Computed values

amorphous SnO2, one triplet O2 molecule by transition-state theory on PBE0-D3(BJ) on r2SCAN+rVV10 geometries (remark: not checked against measurements; a learned potential made the glass; the search can miss sites where the gas takes an electron or reacts; uncertain by an order of magnitude or more; a real film may be far more permeable; in some cells the gas is partly an ion, which semilocal DFT favours, or some of the gas's spin passes to the glass, or a lower path may be missing, or what the saddle joins is unconfirmed, or the barrier is only a lower bound for its path, or the top is approximate, as no saddle converged, or one of the path's saddles is unconfirmed, so the barrier may be too low) => log₁₀[P/(mol m⁻¹ s⁻¹ Pa⁻¹)] for the dilute gas at 25 °C, 5-cell median -89.3, log₁₀[P/(mol m⁻¹ s⁻¹ Pa⁻¹)] for the dilute gas at 200 °C, 5-cell median -62.3, log₁₀[P/(mol m⁻¹ s⁻¹ Pa⁻¹)] for the dilute gas at 400 °C, 5-cell median -48.5
a-TiSi₂O₆, one Cl2 molecule, at one cell's bottleneck, in a ring of 4 Ti, 5 Si and 9 O atoms, centred 2.2 Å from the nearest atom of the undisturbed glass, closest contact Cl to O 2.61 Å by transition-state theory on r2SCAN+rVV10 (remark: not checked against measurements; a learned potential made the glass; bonds of the glass change; may hold only below about 10^3 Pa; for the intact gas, which may also react with the glass; counted from a lower form of the glass; a lower path may be missing; uncertain by an order of magnitude or more; a real film may be far more permeable) => log₁₀[P/(mol m⁻¹ s⁻¹ Pa⁻¹)] (that cell, dilute gas, 25 °C) -52.7
amorphous GeSe2, one Xe atom, at one cell's bottleneck, centred 2.23 Å from the nearest atom of the undisturbed glass, closest contact Xe to Se 3.33 Å by transition-state theory on r2SCAN+rVV10 (remark: not checked against measurements; a learned potential made the glass; what the saddle joins is unconfirmed; counted from a lower form of the glass; the top is approximate, as no saddle converged; uncertain by an order of magnitude or more; a real film may be far more permeable) => log₁₀[P/(mol m⁻¹ s⁻¹ Pa⁻¹)] (that cell, dilute gas, 25 °C) -42.6, log₁₀[P/(mol m⁻¹ s⁻¹ Pa⁻¹)] (that cell, dilute gas, 200 °C) -32.1, log₁₀[P/(mol m⁻¹ s⁻¹ Pa⁻¹)] (that cell, dilute gas, 400 °C) -26.8
a-Na₂Si₂O₅, one H2 molecule by transition-state theory on r2SCAN on r2SCAN+rVV10 geometries (remark: not checked against measurements; a learned potential made the glass; uncertain by an order of magnitude or more; a real film may be far more permeable; in some cells the top is approximate, as no saddle converged, or one of the path's saddles is unconfirmed, so the barrier may be too low, or a lower path may be missing) => log₁₀[P/(mol m⁻¹ s⁻¹ Pa⁻¹)] for the dilute gas at 25 °C, 5-cell median -27.0, log₁₀[P/(mol m⁻¹ s⁻¹ Pa⁻¹)] for the dilute gas at 200 °C, 5-cell median -22.0, log₁₀[P/(mol m⁻¹ s⁻¹ Pa⁻¹)] for the dilute gas at 400 °C, 5-cell median -19.4
a-GeSe, one H2O molecule, at the bottleneck in one periodic cell, closest contact 2.19 Å between H of the gas and Se of the glass, opening centred 1.66 Å from the nearest atom of the undisturbed structure by transition-state theory on r2SCAN+rVV10 (remark: not checked against measurements; a learned potential made the glass; a lower path may be missing; uncertain by an order of magnitude or more; a real film may be far more permeable) => log₁₀[P/(mol m⁻¹ s⁻¹ Pa⁻¹)] (that cell, dilute gas, 200 °C) -24.4, log₁₀[P/(mol m⁻¹ s⁻¹ Pa⁻¹)] (that cell, dilute gas, 400 °C) -21.6